Simulation summary

Calculations on a surface O atom (bonded to Si, and to W of the adsorbate; accepting an H bond from O; 0.6 Å below the adsorbate-free surface's top heavy atom) beside the adsorbed product of the step O-H* + O-W(NtBu)2(NMe2)* → (O)2W(NtBu)2* + HNMe2 (earlier: W(NtBu)2(NMe2)2 binds at O-H and loses NMe2 as HNMe2) on amorphous SiO2 with 4.1 OH per nm² (coverage 0.69 per nm²) with r2SCAN+rVV10 (remark: one small patch, and a learned potential made the glass; the surface is metastable, as it has a lower form; the product may have lower forms) yield an O-Si bond distance of 1.63 Å, a length of the O-W bond to the adsorbed species of 1.96 Å and a H-bond distance as acceptor, measured to the H on the donor O of 2.05 Å.